First-principles data

| crystal | symmetry | system | functional | energy of substitution [eV] |
|---|---|---|---|---|
| trigonal Al₅BN₃As₃ | P3m1 | arsenic-site tellurium (site 3 of 3), 1-in-12 replacement | r2SCAN+SOC | 1.61 |